At the r2SCAN level, a defect pair of Ga on the As site and a Si substitutional on As (GaAs–SiAs) in ZB gallium(III) arsenide (in the q = -1 charge state) shows a q_Bader(Ga) for one atom 4.2 Å from the defect center of 0.51 e, a mean Bader charge on 2 As atoms at 5.2 Å from the defect centre of -0.66 e, a mean Bader charge on 2 As atoms at 5.3 Å from the defect centre of -0.67 e and a q_Bader(As) for one atom 5.9 Å from the defect center of -0.65 e. According to PBEsol, diffusion of the pair of substitutional Ta and a vacancy on Al sites in bulk θ-CuAl2 (remark: not checked against measurements) has a barrier to migration of 1.47 eV. According to transition-state theory on RPBE with r²SCAN+rVV10's prefactor, a single Hf adatom on clean NiAl(110) (remark: the same calculation in r2SCAN+rVV10 missed its lab check on barriers) has a rate constant k_hop(25 °C) per path, second easiest direction of 0.29 s⁻¹, a rate constant k_hop(100 °C) per path, second easiest direction of 110 s⁻¹, a rate constant k_hop(250 °C) per path, second easiest direction of 100000 s⁻¹ and a rate constant k_hop(400 °C) per path, second easiest direction of 4.5e+06 s⁻¹. According to RPBE, C diffusion along the coincidence interface of Mo(001) with TiN(001) (8:9 coincidence cell, rotation angle 45°, TiN strained by -0.7% and -0.7%) (remark: the same calculation in r2SCAN missed its lab check; an idealized interface) has an energy of substitutional C above the most favourable C configuration there of 1.30 eV and an excess energy of C on an interstitial site over the most favorable C configuration there of 0.00 eV.